* C6H16Cl2N2 (space group P2_1/c): r2SCAN+rVV10 energy separation ΔE to the next valence band 0.00 eV
* SnPbLi2SeS3 (space group Cm): DFT-r2SCAN energy separation ΔE to the next valence band 0.19 eV
* AgNa2ICl6 (space group P1): r2SCAN+rVV10 energy separation ΔE to the next valence band 0.70 eV
* Au2CuRbS2 (space group C2/m): r2SCAN+rVV10 energy separation ΔE to the next valence band 0.37 eV
* Na4O2F6 (space group P-1): DFT-r2SCAN energy separation ΔE to the next valence band 0.05 eV
* Zn7S2O18H10 (space group P-1): DFT-r2SCAN energy separation ΔE to the next valence band 0.19 eV
* LiPoO2Br (space group P2_1/m): DFT-r2SCAN energy separation ΔE to the next valence band 0.00 eV
* CsTlHg2Se4 (space group I222): r2SCAN+rVV10 energy separation ΔE to the next valence band 0.02 eV
* PbZrSiO5 (space group C2/c): DFT-r2SCAN energy separation ΔE to the next valence band 0.58 eV
* Fr3OI (space group P6_3/mmc): r2SCAN+rVV10 energy separation ΔE to the next valence band 0.00 eV
* C15H13ClN4O4 (space group P-1): r2SCAN+rVV10 energy separation ΔE to the next valence band 0.13 eV
* ScTlCl4 (space group P2/c): r2SCAN+rVV10 energy separation ΔE to the next valence band 0.19 eV
* C5H14Cl2N2O3Pt (space group P-1): r2SCAN+rVV10 energy separation ΔE to the next valence band 0.02 eV
* TiAg2CaS4 (space group I-42m): DFT-r2SCAN energy separation ΔE to the next valence band 0.10 eV
* Lu2PbSe4 (space group Pnma): r2SCAN+rVV10 energy separation ΔE to the next valence band 0.03 eV
* Be2SrBa3O6 (space group P-3m1): DFT-r2SCAN energy separation ΔE to the next valence band 0.10 eV
* Pr3NS3 (space group Pnma): DFT-r2SCAN energy separation ΔE to the next valence band 0.00 eV
* Cs2GeSe2S (space group C2/m): r2SCAN+rVV10 energy separation ΔE to the next valence band 0.00 eV
* CdTlCsCl6 (space group P312): r2SCAN+rVV10 energy separation ΔE to the next valence band 0.00 eV
* Pb2Tl2Te3 (space group C2/m): r2SCAN+rVV10 energy separation ΔE to the next valence band 0.34 eV
* ZrNaRb2OF5 (space group I4mm): DFT-r2SCAN energy separation ΔE to the next valence band 0.00 eV
* K3Au3Sb2 (space group R-3m): r2SCAN+rVV10 energy separation ΔE to the next valence band 0.00 eV
* Cs3PbHg2Cl9 (space group P-3m1): r2SCAN+rVV10 energy separation ΔE to the next valence band 1.49 eV
* Ba2Cu2Te2S (space group C2/m): r2SCAN+rVV10 energy separation ΔE to the next valence band 0.01 eV